1. the reaction C2H6* → C2H5* + H* on Al-terminated NiAl(100): rev-vdW-DF2 dTS(C-H), breaking bond 1.48 Å, magnitude of the imaginary frequency at the transition state in the rigid-slab approximation 1274 cm-1, q_ads(TS), net Bader charge -0.76 e, zero-point energy correction to the forward activation energy -0.17 eV
2. reaction chd* → cyclo[CH2CHCHCHCHCH]* + H* on Rh(111) precovered with 1.3 hfac per nm², 1.57 nm² cell, chd: 1,3-cyclohexadiene, hfac: hexafluoroacetylacetonate: rev-vdW-DF2 dTS(C-H), breaking bond 1.47 Å, magnitude of the imaginary frequency at the transition state in the rigid-slab approximation 833 cm-1, q_ads(TS), net Bader charge 0.09 e, zero-point energy correction to the forward activation energy -0.11 eV
3. reaction Ir(MeCp)(chd)* + O* → Ir(cyclo[C(CH2)CHCHCHCH])(chd)* + OH* on Ir(211) precovered with 7.7 O per nm², 1.82 nm² cell, chd: 1,3-cyclohexadiene: rev-vdW-DF2 (remark: the barrier may be too low, as DFT didn't follow the whole path) dTS(C-H), breaking bond 1.29 Å, forming H-O bond distance at the TS 1.33 Å, magnitude of the imaginary frequency at the transition state in the rigid-slab approximation 1082 cm-1, q_ads(TS), net Bader charge 0.26 e, zero-point energy correction to the forward activation energy -0.08 eV
4. the reaction Ni(acac)2* → Ni(CH3C(O)CHC(CH2)O)(acac)* + H* on Al-terminated Ni2Al3(10-11), acac: acetylacetonate: rev-vdW-DF2 dTS(C-H), breaking bond 1.65 Å, magnitude of the imaginary frequency at the transition state in the rigid-slab approximation 921 cm-1, q_ads(TS), net Bader charge -5.35 e, zero-point energy correction to the forward activation energy -0.17 eV
5. HCHO* → HCO* + H* on Ru(0001) precovered with 9.8 CO/nm², surface cell area 1.02 nm²: rev-vdW-DF2 dTS(C-H), breaking bond 1.55 Å, magnitude of the imaginary frequency at the transition state in the rigid-slab approximation 571 cm-1, q_ads(TS), net Bader charge -0.40 e, zero-point energy correction to the forward activation energy -0.14 eV